Computed values

According to r2SCAN+rVV10, LuTaO4 (I41/amd) has a hole effective mass m_h* harmonically averaged over directions of 1.481 m_e.

At the PBE level, W4Nb (I4/mmm, #139) (remark: without LO-TO splitting) shows a highest optical phonon frequency at Γ of 248 cm^-1.

At the PBEsol level, CdHgSSe (P3m1, #156) shows a bulk modulus B of 55 GPa.

According to GLLB-SC, InAlSb2 (P3m1) (+1.5% uniaxial strain along [11-20]) has a computed bandgap energy of 0.79 eV.

According to HSE06@PBE, RbCdBr3 (rubidium cadmium bromide) (P63mc, #186) has a computed bandgap energy of 3.85 eV.

According to PBE, Ta2CoCuSn2 (P3m1, #156) (lattice fixed to that of Hf2CoCuSn2) (remark: doubtful) has a DOS within ~0.2 eV of E_F of 0.481 states/eV per atom.

According to HSE03, PbSnZr2O6 (P4/mmm, #123) has a computed minimum direct band gap of 2.818 eV.

At the PBE+D3(BJ) level, AlBN2 (P-6m2) shows a lattice parameter a of 2.868 Å, a cell length c of 6.827 Å, a density ρ of 2.246 g/cm3 and an average distance from each atom to its closest neighbor of 1.656 Å.